According to SevenNet-l3i5+D3(BJ) (machine-learned potential), InGa3Al2P4As2 in Cm has a polycrystalline shear modulus in the Voigt-Reuss-Hill approximation of 34.98 GPa, a VRH Young's modulus of 90.51 GPa, a largest normal-mode wavenumber at the simulation cell's Brillouin-zone center of 423.7 cm⁻¹, a Ga2AlP2As–In2AlP2As mixing energy (Cm endmembers as reference) of 7.773 meV per atom, a VRH Poisson's ratio of 0.294 and an empirical-model Hv of 5.282 GPa. At the PET-MAD-S 1.6 (machine-learned potential) level, Ca2AlVO6 in Fm-3m, #225 shows a polycrystalline shear modulus in the Voigt-Reuss-Hill approximation of 122.1 GPa, a VRH Young's modulus of 302.9 GPa, an elastic constant C11 of 340.6 GPa, an elastic constant C12 of 121.1 GPa, an elastic constant C44 of 131.1 GPa and a VRH Poisson's ratio of 0.240. According to PET-OMat-S (machine-learned potential), Pt2Cd3 in P-3m1, #164 has a polycrystalline shear modulus in the Voigt-Reuss-Hill approximation of 26.38 GPa, a VRH Young's modulus of 72.81 GPa, an elastic constant C11 of 134.3 GPa, an elastic constant C12 of 89.57 GPa, an elastic constant C13 of 69.26 GPa and an elastic constant C33 of 187.2 GPa. At the SevenNet-l3i5+D3(BJ) (machine-learned potential) level, LaGaCO in R-3m, #166 shows a polycrystalline shear modulus in the Voigt-Reuss-Hill approximation of 60.49 GPa, a VRH Young's modulus of 157.7 GPa, an elastic constant C11 of 204.1 GPa, an elastic constant C12 of 81.26 GPa, an elastic constant C13 of 107.0 GPa and an elastic constant C33 of 209.6 GPa. At the r2SCAN level, KInS2 in R3m, #160 shows a polycrystalline shear modulus in the Voigt-Reuss-Hill approximation of 26.11 GPa, a VRH Young's modulus of 66.63 GPa, an elastic constant C11 of 89.77 GPa, an elastic constant C12 of 40.17 GPa and an elastic constant C13 of 23.26 GPa. According to PBEsol, ordered In0.25Al0.5Ga0.25P0.25Sb0.75 in Cm, #8 has a polycrystalline shear modulus in the Voigt-Reuss-Hill approximation of 29.34 GPa, a VRH Young's modulus of 74.89 GPa, a largest normal-mode wavenumber at the simulation cell's Brillouin-zone center of 361.4 cm⁻¹, an InGa3PSb3–InAl3PSb3 mixing energy (R3m endmembers as reference) of 1.902 meV per atom, a VRH Poisson's ratio of 0.276 and an empirical-model Hv of 4.431 GPa. At the PET-OMAD-S (machine-learned potential) level, Cs4Bi3SbN4 in Cm, #8 shows a polycrystalline shear modulus in the Voigt-Reuss-Hill approximation of 6.27 GPa, a VRH Young's modulus of 15.28 GPa, a largest normal-mode wavenumber at the simulation cell's Brillouin-zone center of 2071 cm⁻¹, a CsBiN–CsSbN mixing energy (C2/m endmembers as reference) of -0.332 meV per atom, a VRH Poisson's ratio of 0.218 and a longitudinal wave velocity of the polycrystalline aggregate of 1.874 km s⁻¹. According to PET-OMat-S (machine-learned potential), HfZrSiP in R3m, #160 has a polycrystalline shear modulus in the Voigt-Reuss-Hill approximation of 62.50 GPa, a VRH Young's modulus of 160.4 GPa, an elastic constant C11 of 186.2 GPa, an elastic constant C12 of 67.58 GPa, an elastic constant C13 of 105.3 GPa and an elastic constant C33 of 187.1 GPa. At the PET-OMat-S (machine-learned potential) level, Sr2Cu2InSi in P4mm, #99 shows a polycrystalline shear modulus in the Voigt-Reuss-Hill approximation of 21.10 GPa, a VRH Young's modulus of 53.88 GPa, an elastic constant C11 of 84.65 GPa, an elastic constant C12 of 19.15 GPa, an elastic constant C13 of 27.03 GPa and an elastic constant C33 of 52.48 GPa. At the PBEsol level, ordered BeMg0.5Cd0.5Se2 in I-4, #82 shows a polycrystalline shear modulus in the Voigt-Reuss-Hill approximation of 28.07 GPa, a VRH Young's modulus of 73.26 GPa, an elastic constant C11 of 94.41 GPa, an elastic constant C12 of 50.78 GPa and an elastic constant C13 of 50.45 GPa. According to r2SCAN, CsCl-type ScIr has a polycrystalline shear modulus in the Voigt-Reuss-Hill approximation of 58.06 GPa, a VRH Young's modulus of 157.3 GPa, an elastic constant C11 of 220.2 GPa, an elastic constant C12 of 161.1 GPa, an elastic constant C44 of 91.04 GPa and a VRH Poisson's ratio of 0.355. At the PBEsol level, Cd4Hg2S3Te3 in Cm, #8 shows a polycrystalline shear modulus in the Voigt-Reuss-Hill approximation of 14.41 GPa, a VRH Young's modulus of 39.31 GPa, a VRH Poisson's ratio of 0.364, a longitudinal wave velocity of the polycrystalline aggregate of 3.274 km s⁻¹, a transverse acoustic velocity vT in polycrystalline form of 1.515 km s⁻¹ and a Debye temperature from elastic constants of 164.8 K.